Simulation summary

When Ti incorporated on the Zr sublattice in zirconium ruthenium iodide ZrRuI6 (space group P31m, No. 157) (1 in 6) is calculated with HSE06+D3(BJ), the ΔE_sub is 1.1 eV.

When a neutral missing S atom (next to 2 Cu) in barium copper hafnium sulfide Ba2Cu2HfS5 (space group C2/m, No. 12) (30-atom cell, from the pure elements) is calculated with r²SCAN, the ΔE_f is 3.8 eV.

When the intermetallic AuBi(110) surface (space group Fm-3m, No. 225) (18.6 Å film) is calculated with WC, the average DOS within approximately ±0.2 eV of the Fermi level is 0.502 states/eV per atom.

When a 2D sheet of Sn2PtS5Se (space group Cm, No. 8) (2 layers) is calculated with MS-B86bl (remark: doubtful), the EA is 4.5 eV.

When the (100) surface of WMo10 (space group C2/m) (14.3 Å film) is calculated with r²SCAN, the electron work function is 4.3 eV.

When Sc incorporated on the Ti sublattice in intermetallic TiVAl2 (space group P4/mmm, No. 123) (1 in 9) is calculated with GGA-PBEsol, the ΔE_sub is 0.3 eV.

When intermetallic Pd6CuIn (space group P4/mmm, No. 123) is calculated with GGA-PBEsol, the average DOS within approximately ±0.4 eV of the Fermi level is 0.873 states/eV per atom.

When the molybdenum nickel silicide MoNi2Si2 (space group P4/mbm, No. 127) is calculated with HSE, the average DOS within approximately ±0.4 eV of the Fermi level is 0.114 states/eV per atom.

We ran HISS on the (10-10) surface of manganese cobalt germanide MnCoGe (space group P63/mmc, No. 194) (10.4 Å film) and found that its theoretical band gap is 0.0 eV.

When AgAuIn2Te8 (space group P-1) is calculated with r²SCAN, the bulk modulus B_0 is 30 GPa.

We ran HSE on a neutral Mo-on-S antisite (site 5 of 8) in TaWMo2S8 (space group Pm) (24-atom cell) and found that its average DOS within approximately ±0.4 eV of the Fermi level is 0.149 states/eV per atom.

When the yttrium vanadium oxide Y2V2O7 (space group Fd-3m, No. 227) is calculated with PBEsol+DMFT, the largest persistent d-electron local moment in the paramagnet is 0.988 Bohr magnetons and the largest equal-time local magnetic moment of any d shell is 1.523 Bohr magnetons.

We ran HSE12+SOC on the SrInClBr2(010) surface (space group P21/m, No. 11) (9.4 Å film) and found that its ionization potential (IP) is 6.4 eV.

When the Cr2AlB2 MAB phase(100) surface (5.8 Å film) is calculated with GGA-PBEsol, the average nearest-neighbor distance ⟨d_NN⟩ is 2.000 Å, the z_max − z_min of the slab's atomic positions is 4.364 Å and the minimum nearest-neighbour distance is 1.729 Å.

When the (0001) surface of strontium rhodium nitride Sr3RhN3 (space group P63/m, No. 176) (5.3 Å film) is calculated with GGA-PBEsol, the γ_surf is 0.7 J/m².

We ran HSE06+D3(BJ) on a 2D sheet of ordered SnSe1.5Te0.5 (space group Pmn21, No. 31) (2 layers) and found that its energy of cleavage is 0.6 J/m².

We ran r²SCAN+rVV10 on the intermetallic HfPdZn2(110) surface (space group F-43m, No. 216) (8.9 Å film) and found that its average DOS within approximately ±0.2 eV of the Fermi level is 0.604 states/eV per atom.

We ran OFR2 on neutral La on the Ca site (next to 12 Ca) in intermetallic Ca3La2 (space group R-3m, No. 166) (35-atom cell) and found that its average DOS within approximately ±0.4 eV of the Fermi level is 1.428 states/eV per atom.

We ran MACE-MPA-0 (machine-learned potential) on a neutral B interstitial in intermetallic RhPd7 (space group Fm-3m, No. 225) (32-atom cell, Rh-rich) and found that its ΔE_f is -1.0 eV.

We ran MACE-MPA-0 (machine-learned potential) on Ti2Mo6Al (space group C2/m) and found that its lowest Γ-point phonon frequency excluding acoustic modes (imaginary reported as negative) is 145.4 cm⁻¹.

We ran GGA-PBEsol on N incorporated on the O sublattice (site 1 of 3) in C-type ytterbium pyrosilicate (14.3% N) and found that its average DOS within approximately ±0.4 eV of the Fermi level is 2.830 states/eV per atom.

We ran GGA-PBEsol on the (10-10) surface of Sr3PtGa3Ge2 (space group P-62m) (12.4 Å film) and found that its γ_surf is 0.8 J/m².

We ran rev-vdW-DF2 on a neutral missing Sb atom in SbSe (space group C2/m, No. 12) (36-atom cell) and found that its average DOS within approximately ±0.4 eV of the Fermi level is 0.244 states/eV per atom.

We ran r²SCAN on the (100) surface of mercury phosphide HgP2 (space group Pna21, No. 33) (4.9 Å film) and found that its EA is 3.6 eV.